First-principles data

A (010) thin film of Sr2PtI (about 9 Å thick (on the ordered crystal's own axes), with Br for the outermost I) was studied in r2SCAN, where its near-Fermi-level density of states (DOS, window half-width ≈ 0.2 eV) equals 0.424 states/eV per atom. A (001) thin film of Au2Ag3Zn6 (about 10 Å thick (on the ordered crystal's own axes), with Hg for the outermost Au) was studied in r2SCAN (remark: doubtful), where its near-Fermi-level density of states (DOS, window half-width ≈ 0.2 eV) equals 0.326 states/eV per atom. The (010) surface of AgCu9 (C2/m) (5.4 Å film) was studied in HSE06 (remark: doubtful), where its near-Fermi-level density of states (DOS, window half-width ≈ 0.2 eV) equals 0.291 states/eV per atom. The (100) surface plane of CaAu2GaAl (I-4m2) (4.1 Å film) was studied in AM05, where its near-Fermi-level density of states (DOS, window half-width ≈ 0.2 eV) equals 0.876 states/eV per atom. The (100) surface plane of CeFe2P2 (I4/mmm) (3.8 Å film) was studied in PBEsol (remark: doubtful), where its near-Fermi-level density of states (DOS, window half-width ≈ 0.2 eV) equals 0.681 states/eV per atom. The (010) surface plane of Y2Rh2Zn (C2/c) (10.6 Å film) was studied in r²SCAN+SOC, where its near-Fermi-level density of states (DOS, window half-width ≈ 0.2 eV) equals 0.564 states/eV per atom. Within r2SCAN, the (100) surface plane of Mn2ZrGe2 (I4/mmm) (5.6 Å film) (remark: doubtful) is found to have a near-Fermi-level density of states (DOS, window half-width ≈ 0.2 eV) of 0.607 states/eV per atom. Within PBEsol, the (110) surface plane of Ge2SbTe4 (C2/m) (7.8 Å film) is found to have a near-Fermi-level density of states (DOS, window half-width ≈ 0.2 eV) of 0.416 states/eV per atom.